DFT results

## reaction TiCpCl* → TiCl* + (Cp)* on Si-terminated C54-TiSi2(111) precovered with 8.8 Si per nm², supercell area of 1.36 nm²
rev-vdW-DF2 results
remark: the saddle is mainly another motion than the bond's breaking
Ti-C distance in the transition state (breaking bond): 2.29 Å
magnitude of the transition state's imaginary frequency (rigid slab): 25 cm-1
net Bader charge on the adsorbate in the transition state: 0.50 e
zero-point correction to the forward barrier: -0.09 eV

## reaction Ti(CH3C(CH2)CH3)(N(CH3)2)2Cl* → Ti(N(CH3)2)2Cl* + CH3C(CH2)CH3* on Al-terminated γ-TiAl(110)
rev-vdW-DF2 results
remark: the program warned about an electronic state
Ti-C distance in the transition state (breaking bond): 3.98 Å
magnitude of the transition state's imaginary frequency (rigid slab): 97 cm-1
net Bader charge on the adsorbate in the transition state: -2.14 e
zero-point correction to the forward barrier: -0.04 eV

## the reaction Ti(CH3CH(CH2)CH3)(N(CH3)2)2Cl* + H* → Ti(N(CH3)2)2Cl* + CH3CH(CH3)CH3* on Al-terminated Al3Ti(110)
rev-vdW-DF2 results
Ti-C distance in the transition state (breaking bond): 2.30 Å
C-H distance in the transition state (forming bond): 1.56 Å
magnitude of the transition state's imaginary frequency (rigid slab): 927 cm-1
net Bader charge on the adsorbate in the transition state: -1.56 e
zero-point correction to the forward barrier: -0.02 eV

## the reaction Ti(cyclo[CCHCHCHCH])* → Ti* + cyclo[CCHCHCHCH]* on Si-terminated TiSi(210) (axes b < c < a)
rev-vdW-DF2 results
Ti-C distance in the transition state (breaking bond): 2.85 Å
magnitude of the transition state's imaginary frequency (rigid slab): 67 cm-1
net Bader charge on the adsorbate in the transition state: -0.68 e
zero-point correction to the forward barrier: 0.00 eV

## the reaction TiCpCl* → TiCl* + (Cp)* on N/Ti-terminated TiN(100)
rev-vdW-DF2 results
Ti-C distance in the transition state (breaking bond): 2.78 Å
magnitude of the transition state's imaginary frequency (rigid slab): 44 cm-1
net Bader charge on the adsorbate in the transition state: -0.09 e
zero-point correction to the forward barrier: -0.07 eV